First-principles data

Crystal, Symmetry, System, Method, Remark, Result
gaseous CFClBr, -, name: bromochlorofluoromethyl radical, ωB97X-D3(BJ), -, stockholder (Hirshfeld) charge on C 0.03 e; stockholder (Hirshfeld) charge on F -0.06 e; stockholder (Hirshfeld) charge on Cl 0.01 e; stockholder (Hirshfeld) charge on Br 0.02 e; integrated spin density on the C atom (Hirshfeld partitioning) 0.62; integrated spin density on the F atom (Hirshfeld partitioning) 0.10
"SiF2 on H-terminated Si0.5Ge0.5(100)-(2×1), with one H per dimer atom", -, "coverage 0.82 per nm², reacted: its Si on 1 Ge and 1 Si, inserted into a surface bond, and in the surface 1 Ge-Si bond opened", RPBE-D3//r2SCAN+rVV10, not checked against measurements; one random arrangement of the alloy; other products may be lower, "reaction energy for chemisorption from the gas, with reaction at the surface (negative = exothermic) -1.66 eV"
zinc-blende GaP, "F-43m, no. 216", "substitutional Zn impurity at the Ga site next to interstitial H, charge 0, C3v symmetry, atom: the defect's H, with 1 P and 1 Zn as neighbours", r2SCAN, -, "largest principal self-force constant with all other atoms frozen 21.6 eV/Å²; on-site IFC (intermediate axis, other atoms fixed) 0.61 eV/Å²; smallest eigenvalue of the on-site force-constant matrix with all other atoms held fixed 0.60 eV/Å²; E_ZP(H) − E_ZP(D) in the harmonic approximation 57 meV"
"OH-terminated Cu2O(100) (5.6 bridging groups per nm², a model for native Cu oxide) relative to OH-terminated amorphous SiO2 (4.1 groups per nm²)", -, "initial uptake of HfCl4 after the inhibitor aniline (100 Pa; a full layer wherever it stays), precursor partial pressure 10 Pa", transition-state theory on HSE06-D3(BJ)//r2SCAN+rVV10 (no better than guessing on published processes), "r2SCAN+rVV10 missed its lab check on sticking probabilities; first steps on ideal surfaces, not a film's selectivity; one patch of a glass that a learned potential made; the limits are for a further step that takes 1 s or no time; the slab has a lower form; this approach missed its lab check on selectivity", "lower-bound log₁₀ uptake-rate ratio, oxidised Cu/SiO2, at 150 °C -19.7; lower-bound log₁₀ uptake-rate ratio, oxidised Cu/SiO2, at 250 °C -16.7; lower-bound log₁₀ uptake-rate ratio, oxidised Cu/SiO2, at 350 °C -14.6; log10(r_ox-Cu/r_SiO2) upper bound (150 °C) -16.9; log10(r_ox-Cu/r_SiO2) upper bound (250 °C) -14.4; log10(r_ox-Cu/r_SiO2) upper bound (350 °C) -12.7"
the gas-phase dissociative electron attachment e⁻ + Mg(NH2)(OiPr) → Mg(NH2) + OiPr⁻, -, -, ωB97M-V//ωB97X-D3(BJ), not checked against measurements, 0 K thermochemical limit for the reaction 2.48 eV
reaction NO* → N* + O* on N-terminated ε-TaN(10-11), -, -, r2SCAN+rVV10//rev-vdW-DF2, the same calculation in rev-vdW-DF2 missed its lab check, forward activation barrier from the adsorbed reactant 0.28 eV
short-circuited SrRuO3/BaTiO3/SrRuO3 (001) capacitor with a tetragonal P4mm film and RuO2-terminated electrodes, -, "17 cation planes thick, ending in BaO, at -3% biaxial strain, cubic perovskite SrRuO3 strained to fit the film, abrupt single-domain model, at the interface that the polarization points toward", r2SCAN+rVV10, not checked against measurements, number of contacts per unit area between film O and electrode Ru atoms 6.8 per nm²; minimum O(film)–Ru(electrode) interatomic distance d_min 2.17 angstrom; mean interfacial bond length between film O and electrode Ru 2.17 angstrom; number of contacts per unit area between film Ba and electrode O atoms 27.0 per nm²; minimum Ba(film)–O(electrode) interatomic distance d_min 2.75 angstrom; mean interfacial bond length between film Ba and electrode O 2.75 angstrom
isolated neutral Zn–Cd diatomic system, -, "lowest electronic state found, unrestricted calculation", scalar-relativistic r2SCAN, the basis may hold a barely bound electron too tightly, N_α − N_β at R = 0.3 Å 0.00
gaseous Rh(NH2), -, name: amidorhodium, ωB97M-V//ωB97X-D3(BJ), not checked against measurements; spin-contaminated, EA_vert 0.54 eV; electron affinity E(optimized neutral) − E(optimized anion) 0.68 eV
dissociative electron attachment to gas-phase SiHBr2 yielding SiHBr⁻ + Br, -, -, ωB97M-V//ωB97X-D3(BJ), not checked against measurements, 0 K thermochemical limit for the reaction 1.27 eV
gaseous SiMe2Br, -, name: bromodimethylsilicon, ωB97X-D3(BJ), -, E_ZPE 2.043 eV
Si(001)–SiO2 interface subjected to a biaxial compression of 1.5%, -, Si atom (bonded to 4 Si at 2.33 to 2.34 Å; 8.9 Å into the Si from the interface) in a stack, HSE06, one small model of the interface, ground-state intrinsic atomic orbital (IAO) charge on the silicon atom 0.00 e
Al–H bond cleavage AlH* → Al* + H* on the Al/Sc-terminated (111) face of Al3Sc, -, -, harmonic transition-state theory on optB88-vdW//rev-vdW-DF2, the same calculation in rev-vdW-DF2 missed its lab check on barriers, "200 °C forward rate constant, log10(k/s⁻¹) 9.4; 300 °C forward rate constant, log10(k/s⁻¹) 10.0; 400 °C forward rate constant, log10(k/s⁻¹) 10.5; log₁₀(k_−1/s⁻¹), reverse step, per site with θ = 1 for each reacting adsorbate, T = 300 °C 8.2"
amorphous GaZnO_x (Ga/Zn = 1/1), -, "O atom (neighbours Ga at 1.93 Å (which has 5 O), Zn at 2.00 Å (5 O), Zn at 2.01 Å (4 O), Zn at 2.06 Å (4 O)), defect-free, melt-quenched sample 2", r2SCAN, not checked against measurements; a learned potential made the glass, initial-state O 1s binding energy relative to the average for oxygen in the defect-free film -0.11 eV
N at the asymmetric 52.2° grain boundary (3 -4 0)/(2 -11 10) (Σ75) in fcc Cu, -, "lowest arrangement found, 4.17 solute atoms per nm²", PBEsol + Landauer transport, the same calculation in r2SCAN missed its lab check on pure metals' clean boundaries; the solute changed the boundary's structure, ΔRA relative to the clean boundary 0.492 fΩ m²; AR 0.688 fΩ m²; average reflection probability R 44.6 %; ballistic Landauer conductance per unit area 0.6481 ×10¹⁵ S/m²
"NH2/NH-terminated amorphous Si3N4 (4.3 NH2/nm², 4.3 NH/nm²)", -, "reaction [C2H3O2]* + MoO2Br2 → Br* + [C2H3O2]MoO2Br at a full inhibitor layer of acetic acid (bound by AcOH + NH2* → C2H3O2* + NH3; 4.3 per nm²), less one molecule per cell,, 1.16 nm² periodic slab model", r2SCAN+rVV10, not checked against measurements; its edge-sharing tetrahedra may be unusually reactive; one patch of a glass that a learned potential made; the slab has a lower form, "reaction energy including product desorption, relative to the separated reactants 0.43 eV"
bcc Ta, -, "diffusion of the Ni_Ta-V_Ta complex, path: the lowest for long-range travel", PBEsol, this method missed its lab check, "lowest principal component of the activation elastic dipole tensor, transition state minus the orientation average of the ground state (positive if the crystal expands) 2.4 eV; intermediate principal value of the saddle-point elastic dipole tensor relative to the orientation-averaged ground state (positive = expansive) 2.4 eV; max. principal value of the migration dipole tensor, transition state minus orientational average of the ground state (> 0 for expansion) 4.8 eV"
bulk crystalline AlF3, R-3c, etch reaction AlF3(s) + 3 HNMe2(g) → Al(NMe2)3(g) + 3 HF(g), HSE06-D3(BJ)//r2SCAN+rVV10, only r2SCAN+rVV10 has a lab check's verdict, "overall reaction energy, normalized per atom removed 6.12 eV"
the reaction CH3C(O)O* → CH3CO* + O* on Ir(211), -, -, RPBE//rev-vdW-DF2, -, forward activation barrier from the adsorbed reactant 1.57 eV
a-SiO2 slab with 4.1 surface OH per nm², -, "reaction [C2H3O2]* + MoOF4 → F* + [C2H3O2]MoOF3 at a full inhibitor layer of acetic acid (bound by AcOH + OH* → C2H3O2* + H2O; 3.4 per nm²), 1.45 nm² periodic slab model", HSE06-D3(BJ)//r2SCAN+rVV10, "not checked against measurements; from a constrained structure, not a true saddle; one patch of a glass that a learned potential made; the slab has a lower form", energy of the transition state with respect to the separated reactants -0.26 eV; activation barrier relative to the adsorbed state 0.74 eV
Zr-substituted anatase TiO2 (1 Zr on Ti sites per 8 formula units), -, "(001) epitaxial film at a biaxial misfit strain of 0%, P-42m phase", PBEsol, not checked against measurements, "lowest non-acoustic phonon frequency at the gamma point (24-atom cell, LO-TO splitting omitted) 56 cm^-1; highest Γ-point optical phonon frequency (24-atom cell, without LO-TO splitting) 830 cm^-1"
the reaction RhH(PF3)2* → RhH(PF3)* + PF3* on Si-terminated MnP-type RhSi(011) (axes b < a < c), -, -, harmonic transition-state theory on RPBE//rev-vdW-DF2, -, "200 °C forward rate constant, log10(k/s⁻¹) -1.3; 300 °C forward rate constant, log10(k/s⁻¹) 1.2; 400 °C forward rate constant, log10(k/s⁻¹) 3.0; log₁₀(k_−1/s⁻¹), reverse step, per site with θ = 1 for each reacting adsorbate, T = 300 °C 5.2"
the gas-phase ligand exchange Ru(EtCp)(dmpd) + Al(CH3)3 → Ru(dmpd)(CH3) + Al(EtCp)(CH3)2, -, "dmpd: 2,4-dimethylpentadienyl", transition-state theory with Eckart tunneling on ωB97M-V//ωB97X-D3(BJ), "not checked against measurements; in ωB97M-V at 300 °C it's limited by the products' separation, so only an upper bound", "log10 rate constant (cm3 molecule-1 s-1, 100 °C, high-P limit) -42.7; log10 rate constant (cm3 molecule-1 s-1, 200 °C, high-P limit) -35.3; log10 rate constant (cm3 molecule-1 s-1, 300 °C, high-P limit) -30.5; log10 rate constant (cm3 molecule-1 s-1, 400 °C, high-P limit) -27.1"
gas-phase reaction InMe2(StBu) → InMe2(SH) + Me2C=CH2, -, -, PBE0-D3(BJ), not checked against measurements, one-step enthalpy of the transition state relative to the reactants at 298 K 228.3 kJ/mol; one-step activation entropy at 298 K and 1 bar 36 J/(mol K)